crystal, case, functional, remark, (-1/-2) charge transition level above the VBM of 4H-SiC [eV]
C vacancy near the interface of SiO2 on 4H-SiC(11-20), "interface 2, 2.2 Å deep in SiC (4H polytype), site with Si coordination number 4", HISS, one site in one model; a metastable level in HSE06; the defect moves or rebonds away from this site; a charge may be bound only by the small cell; the same calculation in HSE06 missed its lab check, 3.47